First-principles data

## the aqueous cleavage of the Si-O bond of SiF3-OGa(OH)2(H2O) (a cluster model of a silicate of Ga) by water (helped by H3PO4), 3 further explicit waters, etchant at 1 mol/L, associative path
ωB97M-V/SMD//B3LYP-D4 results
remark: this method missed its lab check; the vibrations don't confirm a saddle; the metal has fewer neighbors than in many solids, so may react far more easily than its film; the metal may hold too few waters; forms with a further bridge, which can be much lower, were left out
Gibbs free energy barrier at 25 °C (largest rise from the reactants or any preceding minimum, including off-path minima): 31.4 kJ mol⁻¹
log₁₀(k_TST/s⁻¹) per bond (25 °C, [etchant] = 1 M): 7.3

## amorphous indium-zinc oxide (1:5 In:Zn), In atom (bonded to 6 O at 2.17 to 2.29 Å), defect-free, quenched sample 4
HSE06 on r²SCAN geometries results
remark: such values missed their lab check, which had only other elements; a learned potential made the glass
C_Q(¹¹⁵In): 123 MHz

## bare W(110), surface W atom (bonded to 10 W, and to F and S of the adsorbate; 0.1 Å above the adsorbate-free surface's top heavy atom) beside reacted SF4 (split into S (on W) and 4 × F (on W)), coverage 0.88 per nm²
RPBE ΔSCF on r²SCAN+rVV10 geometries results
remark: its lab check passed, but had no case like this; other products may be lower
W 4f7/2 core-level binding energy (CLBE, Fermi-level reference, aligned to one measured peak): 31.62 eV
W 4f7/2 binding energy shift relative to the substrate peak: 0.23 eV

## α-quartz SiO2(0001), fully dehydroxylated, Si–O–Si bridged, etch step (*O)3SiF + HF(g) + H2O(g) → (*O)2SiF2 + *OH + H2O(g) (HF breaking the Si-O back bond, with H2O as the proton's relay; once the site has reacted with 1 HF), 1.44 nm² cell
HSE06-D3(BJ)//r²SCAN+rVV10 with a CCSD(T) cluster correction results
remark: r2SCAN+rVV10 missed its lab check on barriers; a better way to the gas may need less
effective barrier (largest energy rise from an earlier to a later state along the pathway, including desorption): 0.99 eV